Computed values

| compound | system | theory | remark | in vacuo electronic energy contribution to the free energy of activation at 25 °C [kJ/mol] | implicit solvation contribution to the free energy barrier at 25 °C [kJ/mol] | zero-point vibrational energy (ZPVE) contribution to the Gibbs energy of activation at 25 °C [kJ/mol] | thermal contribution to the activation enthalpy (excluding zero-point energy) at 25 °C [kJ/mol] | entropic contribution (−TΔS‡) to the Gibbs free energy of activation at 25 °C [kJ/mol] |
|---|---|---|---|---|---|---|---|---|
| aqueous cleavage of the Si-O bond of Si(OH)-O at a corner of the prism Si6O9, on the edge between its two triangles, whose other corners bear H (a cluster model of SiO2) by OH⁻ | with 3 extra explicit water molecules and 1 M etchant, via an associative route | ωB97M-V/SMD//B3LYP-D4 | this method missed its lab check | 50.0 | 12.9 | -2.1 | -4.3 | 10.7 |
| NH₃-induced Si–Si bond scission in the silicon model cluster SiH₂(SiH₃)–SiH₃ in the aqueous phase | 3 additional explicit water molecules, 1 M etchant, direct pathway without adduct formation | ωB97M-V/SMD//B3LYP-D4 | this method missed its lab check | 113.0 | -10.2 | -7.0 | -2.9 | 56.9 |